According to r²SCAN, C1 Si3 (Imm2) (fixed Ge3C cell) has a ⟨dNN⟩ of 2.094 angstrom and an average distance from the Si site to its 4 nearest neighbors of 2.308 angstrom. According to r²SCAN, Pb1 Se1 Te3 Zn3 (Pmm2) (fixed PbCd3SeTe3 cell) has a ⟨dNN⟩ of 2.753 angstrom and an average distance from the Zn site to its 4 nearest neighbors of 2.791 angstrom. At the HSE level, wurtzite GaN (P63mc) (+4.5% shear strain between [1-100] and [11-20]) shows a ⟨dNN⟩ of 1.938 angstrom, a d_min(N–first shell) of 1.938 angstrom and a maximum first-shell bond length around nitrogen of 1.955 angstrom. According to r²SCAN, CsCl-type NiAl (shear strain of +4.5% between the [110] and [001] directions) has a ⟨dNN⟩ of 2.427 angstrom, a d_min(Ni–first shell) of 2.427 angstrom and a maximum first-shell bond length around nickel of 2.532 angstrom.